Computed values

* scheelite-type calcium molybdate: derived from HSE06, and from the study of self-trapping (r²SCAN, with the carrier's self-interaction removed), with any spin-orbit correction computed band gap (including any spin-orbit correction) minus the self-trapped electron level depth 3.37 eV
* Cu₈Ga₇SbO₁₆ [C2/m]: GGA-PBEsol calculated density 6.23 g cm⁻³, energy above the convex hull of competing phases 74 meV/atom